With HSE06+SOC, we obtain for the junction between In<sub>0.75</sub>Al<sub>0.25</sub>As<sub>0.75</sub>Sb<sub>0.25</sub> and InSb<sub>0.25</sub>As<sub>0.75</sub>, (001) orientation, at the in-plane lattice constant of InAs an electron barrier from the first layer into the second of -0.307 eV, a hole barrier from the first layer into the second of -0.184 eV, a calculated first layer's gap of 0.554 eV and a calculated second layer's gap of 0.0625 eV.

Calculations on AgNbO3/SrZr0.75Hf0.25O3 on NdScO3(001) with a dielectric-dependent hybrid+SOC (remark: this method failed a lab check: barrier for electrons) yield an electron barrier from the first layer into the second of 2.42 eV.

With HSE06+SOC, we obtain for In0.4375Ga0.5625As/In0.375Al0.625P on In0.375Ga0.625As(001) an electron barrier from the first layer into the second of 0.479 eV, a hole barrier from the first layer into the second of 0.631 eV, a calculated first layer's gap of 0.723 eV and a calculated second layer's gap of 1.83 eV.

Calculations on Hg0.6875Cd0.3125Te/Hg0.1875Zn0.5Cd0.3125Te on CdTe(110) with HSE06+SOC yield an electron barrier from the first layer into the second of 0.570 eV, a hole barrier from the first layer into the second of 0.167 eV, a calculated first layer's gap of 0.107 eV and a calculated second layer's gap of 0.843 eV.

Calculations on Si0.03125Ge0.96875/Si0.125Ge0.8125Sn0.0625 on Si0.375Ge0.625(001) with HSE06+SOC yield an electron barrier from the first layer into the second of -0.0278 eV, a hole barrier from the first layer into the second of -0.0279 eV, a calculated first layer's gap of 0.729 eV and a calculated second layer's gap of 0.673 eV.

Calculations on the junction between PbTiO<sub>3</sub> and NaSbO<sub>3</sub>, (001) orientation, at the in-plane lattice constant of LaAl<sub>0.75</sub>Ga<sub>0.25</sub>O<sub>3</sub> with a dielectric-dependent hybrid+SOC (remark: this method failed a lab check: barrier for electrons) yield an electron barrier from the first layer into the second of -0.676 eV.

Calculations on Si0.875Sn0.125/Si0.9375Ge0.0625 on Si(001) with HSE06+SOC yield an electron barrier from the first layer into the second of 0.0494 eV, a hole barrier from the first layer into the second of 0.424 eV, a calculated first layer's gap of 0.600 eV and a calculated second layer's gap of 1.07 eV.

Calculations on the junction between AlP and Ga<sub>0.5625</sub>Al<sub>0.4375</sub>P, (001) orientation, at the in-plane lattice constant of AlAs<sub>0.0625</sub>P<sub>0.9375</sub> with HSE06+SOC yield an electron barrier from the first layer into the second of 0.311 eV, a hole barrier from the first layer into the second of -0.361 eV, a calculated first layer's gap of 2.23 eV and a calculated second layer's gap of 2.18 eV.